Within r2SCAN+U and HSE06, VS3O9 [Cc] (remark: signs depend on the cell's orientation) is found to have a piezoelectric tensor component e11 of -0.27 C/m², a piezoelectric tensor component e12 of -0.21 C/m², a piezoelectric tensor component e13 of -0.23 C/m², a piezoelectric tensor component e15 of -0.04 C/m², a piezoelectric tensor component e24 of -0.25 C/m² and a piezoelectric tensor component e26 of -0.42 C/m².